DFT results

- (203) tetragonal CuAg₅ surface (#123): r2SCAN meta-GGA surface energy per unit area 1.08 J/m²
- tetragonal MgFeGe (#129): r2SCAN meta-GGA Wulff shape elongation 1, flatness of the equilibrium crystal shape 1.2, relative area of the most exposed facet family in the Wulff construction 49 %, weighted surface energy γ̄ (Wulff shape) 1.07 J/m², formation energy of a 5 nm nanoparticle -0.027 eV atom⁻¹, Wulff crystal sphericity 0.93
- rhombohedral ordered LaGa₀.₉₃₇₅Al₀.₀₆₂₅O₃ (#148): HSE06 hybrid DFT heat of formation -2.83 eV atom⁻¹
- orthorhombic La₃InO₆ (#36), Cᵢ: r²SCAN, against HSE06's band edges donor CTL below the CB minimum 0.92 eV, acceptor level position above Ev 3.55 eV, depth of the deepest CTL from the closest band edge 2.00 eV